DD-PBE0 on HSE06 geometries gives the Ti_i defect in diamond-cubic germanium (at the measured lattice, charge +1, spin 3/2, about Td symmetry, nucleus: Ge with 4 Ge at 2.44 to 2.45 Å, 4.71 Å from the atom with the most spin, mean of 12 alike) (remark: the isotropic part lacks core polarization) an isotropic component of the germanium-73 hyperfine tensor of -0.91 MHz and a ⁷³Ge dipolar hyperfine constant T (A∥ = a_iso + 2T) of 0.03 MHz.